bare amorphous HfO2, reaction Hf(NEtMe)4 → Hf(NEtMe)3* + NEtMe* (Hf(NEtMe)4 = tetrakis(ethylmethylamido)hafnium), 1.19 nm² cell, gas at 10 Pa; transition-state theory on rev-vdW-DF2//r²SCAN+rVV10 (remark: this method missed its lab check on sticking probabilities; crowded by its periodic images; one patch of a glass that a learned potential made; the adsorbed molecule has a nearly broken bond); log10 of net reaction events per site per second at 150 °C, disregarding competing reactions 4.1; log10 of net reaction events per site per second at 250 °C, disregarding competing reactions 4.1; log10 of net reaction events per site per second at 350 °C, disregarding competing reactions 4.0; log10 of net reaction events per site per second at 450 °C, disregarding competing reactions 4.0